Simulation summary

1. Sr₂MgS₃ (space group P3̄m1, trigonal): TASK hole conductivity effective mass (directional harmonic mean) 0.647 m_e
2. Hf₆TiMnPd₄ (space group I4mm, tetragonal): mBEEF (remark: not the ground state; doubtful) magnetic moment per atom 0.17 μB/atom
3. Mo₃Fe (space group Pm3̄n, cubic), at the lattice parameters of V₃Fe: DFT-PBEsol (remark: doubtful) density of electronic states g(E) within roughly 0.2 eV on either side of the Fermi level 1.257 states/eV per atom
4. TlOI (space group Pmmn, orthorhombic): DFT (LDA) average volume per atom 24.9 Å³ per atom